Simulation summary

Q: What does WC give for intermetallic La5ScRh2Zn4 (I4mm, #107) (remark: doubtful: it includes the strain energy of another functional's geometry)?
A: The energy of mixing from Sc3RhZn2 and La3RhZn2 in the P4/mmm structure is 30.15 meV/atom.

Task: estimate the HISS+SOC result for intermetallic La2ScRhZn2 (I4/mmm, #139) (remark: doubtful: the cell and its end members may not have kept one structure).
Answer: energy of mixing from Sc3RhZn2 and La3RhZn2 in the P4/mmm structure 88.15 meV/atom